DFT results

GGA-PBEsol run on In2TaNbO8 in P2 finished: calculated direct band gap = 3.585 eV
PBEsol+D3(BJ) run on C₃₄H₁₆ in P2₁/c, ε_biax = -1.5% in the (001) plane finished: m_e* = 1.33 m_e